First-principles data

Within PET-OMat-S (machine-learned potential), the (111) surface of Ag in Fm-3m (16.8 Å film) is found to have a surface energy of 0.69 J/m². In the lab, Ag (Fm-3m) shows a mean surface energy of 1.12 J/m² (solid at melting point).
The (11-20) face of tin silicide SnSi<sub>5</sub> in P3m1 (4.0 Å film with H-terminated surfaces) was studied in HSEsol, where its computed band gap equals 2.73 eV.
Within LDA (VWN), an ultrathin sheet of lithium tantalum sulfide LiTa<sub>2</sub>S<sub>4</sub> in P-3m1 (number of layers: 1) is found to have a density of states within about 0.2 eV of the Fermi level of 0.367 states/eV per atom.
ordered Hf<sub>0.75</sub>Ti<sub>0.25</sub>O<sub>2</sub> in Immm was studied in DFT-LDA, where its volume equals 11.7 Å³ per atom.